Calculated properties

ωB97M-V//ωB97X-D3(BJ) predicts that gaseous MnCp(CO)(PH3) (name: carbonyl(cyclopentadienyl)(phosphine)manganese) (remark: not checked against measurements; a ground state's spin is unsure; spin-contaminated) has a vertical electron affinity of 0.14 eV.